AgCdHgBSe4 (I-4) was studied in GW (G0W0@r2SCAN), where its calculated smallest direct gap equals 0.834 eV.
Nb2Rh2AlSb (I-42d) was studied in MS0, where its volume equals 18.5 Å³ per atom.
PtTa2Te6 (C2/m) (at 2 GPa) was studied in r2SCAN+rVV10, where its density of states within about 0.2 eV of the Fermi level equals 0.392 states/eV per atom.
HgBrI (Cmc21) (at 4 GPa) was studied in SG4, where its onset of strong absorption (10 per μm) equals 2.078 eV, its reflectance at 589 nm equals 33.37 %, its refractive index at 589 nm equals 3.653, its extinction coefficient at 589 nm equals 0.526, its refractive index at 193 nm equals 1.965 and its extinction coefficient at 193 nm equals 1.251.
In2Te5 (C2/m) was studied in PBEsol, where its mean distance from the In site to its 9 nearest neighbours equals 3.437 Å.
Within PBEsol+D3(BJ), BaSr3O3 (Imm2) (+1% biaxial strain in the (001) plane) (remark: doubtful: the gap is so narrow that the bands may be inverted) is found to have a hole mass (harmonic mean over directions) of 0.526 m_e.
Within r2SCAN, ReMoO6 (P4/mmm) (remark: doubtful) is found to have a formation energy of -1.86 eV per atom.
BaSrTi2O6 (Pmm2) was studied in GW (G0W0@PBE), where its calculated band gap equals 3.86 eV. As measured, Ba0.5Sr0.5TiO3 (alloy, Pm-3m) has an optical gap of 3.05 eV (film, spin-coated at 5500 rpm on Si(100), annealed 850 C, reflectance Tauc plot).
Within mBEEF, YScAu2Si2 (P3m1) (at 4 GPa) is found to have a calculated band gap of 0.00 eV.
In4Al2NAs5 (P3m1) (-2% biaxial strain in the (0001) plane) was studied in PET-OMat-S (machine-learned potential), where its energy relative to the unstrained cell equals 7.422 meV/atom and its mean in-plane stress, positive in tension equals -2.406 GPa.
Within PET-OMAD-S (machine-learned potential), Pd2ZrPb3 (Fmm2) is found to have a formation energy of -0.21 eV per atom.
Ta3CrAl2C2 (P3m1) (+3% biaxial strain in the (0001) plane) was studied in LDA, where its volume equals 13.6 Å³ per atom.
Within SevenNet-l3i5 (machine-learned potential), NaBe4P3 (R-3m) is found to have a bulk modulus of 87 GPa.
KLiNb2Se6 (R3) was studied in r2SCAN, where its hole mass (harmonic mean over directions) equals 0.587 m_e.
Within optB88-vdW, B2 IrAl is found to have a calculated band gap of 0.00 eV.
CrC (Fm-3m) (-2% biaxial strain in the (001) plane) was studied in r2SCAN (remark: doubtful; without LO-TO splitting), where its highest zone-center phonon frequency equals 527 cm⁻¹.
Within LDA, AgCo (P4/mmm) (remark: doubtful: it includes the strain energy of another functional's geometry) is found to have a formation energy of 0.53 eV per atom.
Within vdW-DF3-opt1, Ta3Co2 (I4/mmm) is found to have a density of states within about 0.2 eV of the Fermi level of 1.143 states/eV per atom.
Within HSE06, Fe3N2 (I4/mmm) (spins alternating (100) planes) is found to have a largest spin moment on one atom of 3.719 μB.
Within HSE06, Mg3Hg2S5 (I-4m2) (on the lattice of Mg3Hg2Se5) is found to have a calculated smallest direct gap of 1.604 eV and a hole mass (harmonic mean over directions) of 0.621 m_e.
Ba2CuO2F (R-3m) was studied in SevenNet-0 (machine-learned potential) (remark: without LO-TO splitting), where its highest zone-center phonon frequency equals 626 cm⁻¹.
LaAg2GeSb (P4/nmm) was studied in HSE06 (remark: doubtful: it includes the strain energy of another functional's geometry), where its formation energy equals -0.54 eV per atom.
Nb5MnAu4 (P4/mmm) was studied in PET-OMat-S (machine-learned potential), where its volume equals 17.2 Å³ per atom.
LaIr2AsSi (I4mm) was studied in HSE06, where its lowest optical phonon at the zone centre (negative if imaginary) equals 97.97 cm⁻¹.